DFT results

At the r2SCAN + SOC level, electrons in the conduction band of cubic B6Ba8N12Sr [Pm-3m] shows an absolute Seebeck coefficient S(T = 900 K) at doping level N = 1e+18 cm⁻³ of -685 μV K⁻¹, an absolute Seebeck coefficient S(T = 900 K) at doping level N = 1e+19 cm⁻³ of -487 μV K⁻¹, an absolute Seebeck coefficient S(T = 900 K) at doping level N = 1e+20 cm⁻³ of -298 μV K⁻¹ and an absolute Seebeck coefficient S(T = 900 K) at doping level N = 1e+21 cm⁻³ of -136 μV K⁻¹.
According to HSE06 + SOC, positive charge carriers (holes) in monoclinic Ca5SnTe6 [C2/m] has an absolute Seebeck coefficient S(T = 900 K) at doping level N = 1e+18 cm⁻³ of 744 μV K⁻¹, an absolute Seebeck coefficient S(T = 900 K) at doping level N = 1e+19 cm⁻³ of 545 μV K⁻¹, an absolute Seebeck coefficient S(T = 900 K) at doping level N = 1e+20 cm⁻³ of 348 μV K⁻¹ and an absolute Seebeck coefficient S(T = 900 K) at doping level N = 1e+21 cm⁻³ of 151 μV K⁻¹.
At the HSE06 + SOC level, electrons in the conduction band of cubic perovskite CsF3Mg shows an absolute Seebeck coefficient S(T = 900 K) at doping level N = 1e+18 cm⁻³ of -530 μV K⁻¹, an absolute Seebeck coefficient S(T = 900 K) at doping level N = 1e+19 cm⁻³ of -334 μV K⁻¹ and an absolute Seebeck coefficient S(T = 900 K) at doping level N = 1e+20 cm⁻³ of -153 μV K⁻¹.
At the r2SCAN + SOC level, positive charge carriers (holes) in orthorhombic Ca2N3P [Cmce] shows an absolute Seebeck coefficient S(T = 900 K) at doping level N = 1e+18 cm⁻³ of 708 μV K⁻¹, an absolute Seebeck coefficient S(T = 900 K) at doping level N = 1e+19 cm⁻³ of 509 μV K⁻¹, an absolute Seebeck coefficient S(T = 900 K) at doping level N = 1e+20 cm⁻³ of 312 μV K⁻¹ and an absolute Seebeck coefficient S(T = 900 K) at doping level N = 1e+21 cm⁻³ of 126 μV K⁻¹.
At the HSE06 + SOC level, electrons in the conduction band of monoclinic B2CaO6Sr2 [C2/m] shows an absolute Seebeck coefficient S(T = 900 K) at doping level N = 1e+18 cm⁻³ of -569 μV K⁻¹, an absolute Seebeck coefficient S(T = 900 K) at doping level N = 1e+19 cm⁻³ of -372 μV K⁻¹ and an absolute Seebeck coefficient S(T = 900 K) at doping level N = 1e+20 cm⁻³ of -185 μV K⁻¹.
According to r2SCAN + SOC, positive charge carriers (holes) in melilite-type Ca2Ge2O7Zn has an absolute Seebeck coefficient S(T = 900 K) at doping level N = 1e+18 cm⁻³ of 824 μV K⁻¹, an absolute Seebeck coefficient S(T = 900 K) at doping level N = 1e+19 cm⁻³ of 625 μV K⁻¹, an absolute Seebeck coefficient S(T = 900 K) at doping level N = 1e+20 cm⁻³ of 427 μV K⁻¹ and an absolute Seebeck coefficient S(T = 900 K) at doping level N = 1e+21 cm⁻³ of 228 μV K⁻¹.
According to r2SCAN + SOC, holes in CdBeS2 [I-42d] has an absolute Seebeck coefficient S(T = 900 K) at doping level N = 1e+18 cm⁻³ of 753 μV K⁻¹, an absolute Seebeck coefficient S(T = 900 K) at doping level N = 1e+19 cm⁻³ of 555 μV K⁻¹, an absolute Seebeck coefficient S(T = 900 K) at doping level N = 1e+20 cm⁻³ of 360 μV K⁻¹ and an absolute Seebeck coefficient S(T = 900 K) at doping level N = 1e+21 cm⁻³ of 180 μV K⁻¹.
According to HSE06 + SOC, holes in SrAl4Sb2O12 [I4/m] has an absolute Seebeck coefficient S(T = 900 K) at doping level N = 1e+18 cm⁻³ of 700 μV K⁻¹, an absolute Seebeck coefficient S(T = 900 K) at doping level N = 1e+19 cm⁻³ of 502 μV K⁻¹, an absolute Seebeck coefficient S(T = 900 K) at doping level N = 1e+20 cm⁻³ of 305 μV K⁻¹ and an absolute Seebeck coefficient S(T = 900 K) at doping level N = 1e+21 cm⁻³ of 122 μV K⁻¹.
According to HSE06 + SOC, electrons in titanite-type CaGe2O5 [C2/c] has an absolute Seebeck coefficient S(T = 900 K) at doping level N = 1e+18 cm⁻³ of -504 μV K⁻¹, an absolute Seebeck coefficient S(T = 900 K) at doping level N = 1e+19 cm⁻³ of -308 μV K⁻¹ and an absolute Seebeck coefficient S(T = 900 K) at doping level N = 1e+20 cm⁻³ of -132 μV K⁻¹.
According to r2SCAN + SOC, electrons in the conduction band of orthorhombic BaOSeZn [Cmcm] has an absolute Seebeck coefficient S(T = 900 K) at doping level N = 1e+18 cm⁻³ of -560 μV K⁻¹, an absolute Seebeck coefficient S(T = 900 K) at doping level N = 1e+19 cm⁻³ of -364 μV K⁻¹ and an absolute Seebeck coefficient S(T = 900 K) at doping level N = 1e+20 cm⁻³ of -182 μV K⁻¹.
According to HSE06 + SOC, electrons in ZnMoO4 [C2/c] has an absolute Seebeck coefficient S(T = 900 K) at doping level N = 1e+18 cm⁻³ of -776 μV K⁻¹, an absolute Seebeck coefficient S(T = 900 K) at doping level N = 1e+19 cm⁻³ of -578 μV K⁻¹, an absolute Seebeck coefficient S(T = 900 K) at doping level N = 1e+20 cm⁻³ of -380 μV K⁻¹ and an absolute Seebeck coefficient S(T = 900 K) at doping level N = 1e+21 cm⁻³ of -186 μV K⁻¹.
According to r2SCAN + SOC, positive charge carriers (holes) in orthorhombic F6SrZr [Cmme] has an absolute Seebeck coefficient S(T = 900 K) at doping level N = 1e+18 cm⁻³ of 847 μV K⁻¹, an absolute Seebeck coefficient S(T = 900 K) at doping level N = 1e+19 cm⁻³ of 649 μV K⁻¹, an absolute Seebeck coefficient S(T = 900 K) at doping level N = 1e+20 cm⁻³ of 450 μV K⁻¹ and an absolute Seebeck coefficient S(T = 900 K) at doping level N = 1e+21 cm⁻³ of 255 μV K⁻¹.
According to r2SCAN + SOC, positive charge carriers (holes) in rhombohedral GeN3Sr3 [R-3] (remark: The undoped crystal's own electrons and holes change the coefficient by 10 μV/K or more up to 10¹⁹ per cm³ at 600 K and up to 10²⁰ at 900 K, and the second set's often at heavier doping and lower temperature too. Those values, of which some even have their sign reversed, hang on the gap, and on giving electrons and holes the same relaxation time. r2SCAN usually makes a gap too narrow. HSE06 gives these bands a gap of 0.79 eV) has an absolute Seebeck coefficient S(T = 900 K) at doping level N = 1e+18 cm⁻³ of -35 μV K⁻¹, an absolute Seebeck coefficient S(T = 900 K) at doping level N = 1e+19 cm⁻³ of 51 μV K⁻¹, an absolute Seebeck coefficient S(T = 900 K) at doping level N = 1e+20 cm⁻³ of 288 μV K⁻¹ and an absolute Seebeck coefficient S(T = 900 K) at doping level N = 1e+21 cm⁻³ of 133 μV K⁻¹.
According to r2SCAN + SOC, electrons in the conduction band of tetragonal P2SnZn [P-4m2] (remark: The undoped crystal's own electrons and holes change the coefficient by 10 μV/K or more up to 10¹⁸ per cm³ at 900 K, and the second set's often at heavier doping and lower temperature too. Those values hang on the gap, and on giving electrons and holes the same relaxation time. r2SCAN usually makes a gap too narrow. HSE06 gives these bands a gap of 1.27 eV) has an absolute Seebeck coefficient S(T = 900 K) at doping level N = 1e+18 cm⁻³ of -473 μV K⁻¹, an absolute Seebeck coefficient S(T = 900 K) at doping level N = 1e+19 cm⁻³ of -325 μV K⁻¹ and an absolute Seebeck coefficient S(T = 900 K) at doping level N = 1e+20 cm⁻³ of -159 μV K⁻¹.
According to HSE, electrons in the conduction band of zircon-type AsO4Sm has an absolute Seebeck coefficient S(T = 900 K) at doping level N = 1e+18 cm⁻³ of -537 μV K⁻¹, an absolute Seebeck coefficient S(T = 900 K) at doping level N = 1e+19 cm⁻³ of -341 μV K⁻¹ and an absolute Seebeck coefficient S(T = 900 K) at doping level N = 1e+20 cm⁻³ of -160 μV K⁻¹.
According to HSE06 + SOC, holes in SrBiF7 [P21/m] (remark: The holes are so heavy that they may hop rather than move in bands, which the calculation assumes) has an absolute Seebeck coefficient S(T = 900 K) at doping level N = 1e+18 cm⁻³ of 872 μV K⁻¹, an absolute Seebeck coefficient S(T = 900 K) at doping level N = 1e+19 cm⁻³ of 674 μV K⁻¹, an absolute Seebeck coefficient S(T = 900 K) at doping level N = 1e+20 cm⁻³ of 476 μV K⁻¹ and an absolute Seebeck coefficient S(T = 900 K) at doping level N = 1e+21 cm⁻³ of 280 μV K⁻¹.